Task: estimate the r²SCAN+rVV10 result for the (0001) rhombohedral PdPt3Se8 surface (space group R-3m, no. 166) (terminated by 4 Se, with PdPt3 beneath).
Answer: E_surf 0.17 J/m^2

Task: estimate the r2SCAN result for the (010) orthorhombic Sr2GdO4 surface (space group Pbam, no. 55) (O-terminated, with Sr beneath).
Answer: E_surf 1.02 J/m^2

Task: estimate the r²SCAN+U result for the (11-1) monoclinic Fe2O(SO4)2 surface (space group C2/m, no. 12) (terminated by O (out of OS), with O, S (out of OS) and O beneath).
Answer: E_surf 0.53 J/m^2

Task: estimate the r2SCAN result for the (100) orthorhombic BaSrSn surface (space group Pnma, no. 62) (Ba-terminated, with Sr beneath).
Answer: E_surf 0.52 J/m^2